Computed values

monoclinic ordered Zr0.5Ti1.5C (space group Pm, monoclinic) / r2SCAN+SOC / mean atomic volume 14 Å^3/atom
monoclinic ordered Cu2ZrSe1.5S1.5 (space group Cm, monoclinic) / HSE06 / mean atomic volume 20 Å^3/atom